Calculated properties

When the reaction Ti(N(CH3)2)* + H* → Ti* + HN(CH3)2* on Al-terminated γ-TiAl(110) is calculated with RPBE//rev-vdW-DF2 (remark: this method puts whole depositions too far uphill), the reaction energy with each species adsorbed separately is 0.70 eV.
We ran r2SCAN+rVV10 on the reaction pyrrole → C4H4N* + H* (by C-H scission) on bare W(110) (1.13 nm² cell) (remark: not checked against measurements) and found that its reaction energy from the separated reactants to the adsorbed products is -3.11 eV.
We ran r2SCAN+rVV10//rev-vdW-DF2 on the reaction of Co(tmeda)Cl2* with Al(C2H5)2* to form Co(tmeda)Cl* and Al(C2H5)2Cl* on Al/Co-terminated CoAl(110) (tmeda: tetramethylethylenediamine) (remark: this method puts whole depositions too far uphill; the energy of spin polarization is rev-vdW-DF2's; the slab's lower magnetic state isn't used) and found that its reaction energy with each species adsorbed separately is -0.64 eV.
We ran rev-vdW-DF2 on the elementary step CHCHO* + * → C2H2* + O* on Mo(321) (remark: not checked against measurements) and found that its reaction energy with each species adsorbed separately is -1.83 eV.